Computed values

hexagonal AlB2 in P6/mmm, Ir_Al center, 1 out of 24 by r²SCAN (remark: doubtful) → substitution energy 0.9 eV
orthorhombic AgIrMoW in Pmma by PET-OMat-S (machine-learned potential) → lowest optical phonon at the zone centre (negative if imaginary) 70.57 cm⁻¹
monoclinic In4Sb4Se3S in Cm by TPSSh → theoretical band gap 1.4 eV
trigonal IrGe4 in P3_121, Bi_Ge center (site 2 of 3), 1 out of 24 by r²SCAN → lattice constant a 6.282 Å, lattice constant c 7.851 Å, mean distance from the doped site to its 4 nearest neighbours 2.764 Å, change in volume per atom 2.343 %
trigonal TeAs2 in P-3m1, V_As⁰ center (site 1 of 3), 63-site supercell by LDA (remark: doubtful) → net spin moment of the cell 0.000 μB, largest spin moment on one atom 0.000 μB
orthorhombic ZnHf5 (010) in Cmmm, 19.4 Å thick by PBEsol → surface energy 2.1 J/m2
tetragonal NiRuY2 in P4/mmm by TM → density of states within about 0.4 eV of the Fermi level 0.482 states/eV per atom
tetragonal SnZn3Pt4Ca2 in P-4m2, V_Zn⁰ center (8-fold site), relative to the pure elements, supercell of 30 atoms by rVV10 (remark: doubtful: it includes the strain energy of another functional's geometry) → defect formation energy 0.8 eV
rhombohedral CuAgF6 (11-20) in R-3, 7.9 Å thick by r²SCAN → electron affinity 8.8 eV
15R-ZnS (11-20), 7.6 Å thick by r²SCAN → ionization energy 6.4 eV; vs measured: ZnS (phase not stated): ionisation energy = 7.6 eV
orthorhombic Cd7S3Se2Te2 in Imm2, Br_Te center, 1 out of 4 by SevenNet-0 (machine-learned potential) → substitution energy -0.7 eV
PbCd3Se2Te2 in Cm, Cl substituting for Se (4-fold site), 1 in 8 by HSE06 (remark: doubtful: it includes the strain energy of another functional's geometry) → substitution energy 0.4 eV
KNbO3 in P4mm, Ge substituting for Nb, 1 in 8 by PBEsol (remark: doubtful) → substitution energy 6.1 eV
tetragonal PdLaGeP (100) in P4/nmm, 10.4 Å thick by HSE12s (remark: doubtful: it includes the strain energy of another functional's geometry) → surface energy 1.2 J/m2
trigonal AgCo (10-10) in P-3m1, 9.3 Å thick by r2SCAN+rVV10 → density of states within about 0.2 eV of the Fermi level 0.653 states/eV per atom, spin polarisation near the Fermi level -59.81 %, largest spin moment on one atom 2.104 μB
VP4, (001) film, about 8 Å thick by LDA → density of states within about 0.2 eV of the Fermi level 0.594 states/eV per atom